Formula; Space group; Case; Theory; Remark; Result
LiRhSe2 (lithium rhodium selenide); #166; -; r²SCAN; -; hole mass (harmonic mean over directions) 2.043 m_e
Nb3S7SeSn; #156; -; rVV10; -; density of states within about 0.4 eV of the Fermi level 0.623 states/eV per atom
Rb2Cu2HfS4 (rubidium copper hafnium sulfide); #21; uniaxially strained by +1.5% along [001]; HSEsol; -; lowest optical phonon at the zone centre (negative if imaginary) 49.39 cm⁻¹
intermetallic TiMoAl; #194; -; HSE06; -; calculated band gap 0.0 eV
CaAgSb (calcium silver antimonide); #186; -; LDA; -; lowest optical phonon at the zone centre (negative if imaginary) 75.09 cm⁻¹
ZrNiSi4 (zirconium nickel silicide); #166; -; PET-OMat-S (machine-learned potential); without LO-TO splitting; highest zone-center phonon frequency 396 cm-1
intermetallic Ca2Rh3Li; #166; -; rVV10; -; "density of states within about 0.2 eV of the Fermi level 0.878 states/eV per atom; spin polarisation near the Fermi level -40.07 %; largest spin moment on one atom 0.279 μB"
CdHgSe2; Cm; -; sX-LDA; -; calculated band gap 0.6 eV
MgAlB4 (magnesium aluminum boride); #71; -; r²SCAN; -; "electron-phonon coupling constant λ 0.314; electrons' mean free path at 300 K 35.67 nm"
ordered Ga0.75Al0.25N; #156; -2.4% biaxial strain parallel to (0001); r²SCAN; -; "lattice constant a 3.091 Å; lattice constant c 10.41 Å; density 5.632 g/cm³; mean distance to the nearest neighbour 1.902 Å; shortest distance from Al to its first shell of neighbours 1.882 Å; longest distance from Al to its first shell of neighbours 1.884 Å"
As6Ga5In3P2; #160; P = 3 GPa; r²SCANh+SOC; -; calculated band gap 0.9 eV
AlAs2In5Sb4; #156; +2% biaxial strain parallel to (0001); r²SCAN; without LO-TO splitting; highest zone-center phonon frequency 341 cm-1
CsBaCl3 (cesium barium chloride); #127; -; PET-OMat-S+D3(BJ) (machine-learned potential); -; "shear modulus (Hill average) 6.98 GPa; Young's modulus (Hill average) 18.52 GPa; elastic constant C11 21.71 GPa; elastic constant C12 16.13 GPa; elastic constant C13 9.56 GPa; elastic constant C33 52.32 GPa"
Ca3GeN3; #148; -; PET-MAD-S 1.6 (machine-learned potential); -; formation energy -1.0 eV/atom
YAlN2; P3m1; +3% uniaxial strain along [1-100]; PET-OMat-S (machine-learned potential); -; "energy relative to the unstrained cell 4.352 meV/atom; uniaxial stress, positive in tension 3.253 GPa"
Ta2MoSi6; C222; -; PET-OMAD-S (machine-learned potential); -; formation energy -0.6 eV/atom
S3Se2TeTi3; #146; -; HSE06+D3(BJ); -; lowest optical phonon at the zone centre (negative if imaginary) 111.7 cm⁻¹
TiW2Pt; Ama2; -; PBEsol; -; volume 15 Å³/atom
ordered Sn0.125Ge0.25Si0.625; #25; -2.4% biaxial strain parallel to (100); mBJ; -; calculated smallest direct gap 0.481 eV
GeHfO8Si2; #35; P = 1.5 GPa; PBEsol; -; calculated smallest direct gap 2.657 eV
intermetallic SrMgCu2Ag2; #164; -; PBEsol; -; lowest optical phonon at the zone centre (negative if imaginary) 61.47 cm⁻¹
In3Ga2AlAs6 (indium gallium aluminum arsenide); #25; -; PBEsol; without LO-TO splitting; highest zone-center phonon frequency 355 cm-1
intermetallic CuPdAu7; #149; -; EAM (force field); -; "transverse speed of sound in a polycrystal 1.369 km/s; elastic Debye temperature 182.5 K"
intermetallic RuRh; #187; -; OFR2; -; volume 13 Å³/atom
WSi (tungsten silicide); #198; -; r²SCAN; -; formation energy -0.2 eV/atom
Ba2Br2HgO2; #12; uniaxially strained by -1.2% along [001]; r²SCAN+D4; without LO-TO splitting; highest zone-center phonon frequency 582 cm-1
RhPtAs; F-43m; -; PET-OMat-S (machine-learned potential); without LO-TO splitting; highest zone-center phonon frequency 197 cm-1
O4SiTi; #30; -; HSE06; without LO-TO splitting; highest zone-center phonon frequency 887 cm-1
intermetallic TaPdRhAl; #139; -; PET-OMAD-S (machine-learned potential); -; bulk modulus 202 GPa
PbO2; I4/m; -; HSE06; -; lowest optical phonon at the zone centre (negative if imaginary) 50.35 cm⁻¹
intermetallic ScCuAg2; #99; -; r²SCAN; -; "density 7.901 g/cm³; mean distance to the nearest neighbour 2.765 Å; lattice constant a 3.329 Å; lattice constant c 6.149 Å; mean distance from the Cu site to its 14 nearest neighbours 2.965 Å"
K2ThCu2S4 (potassium thorium copper sulfide); #12; P = 4.5 GPa; HSE06; -; volume 21 Å³/atom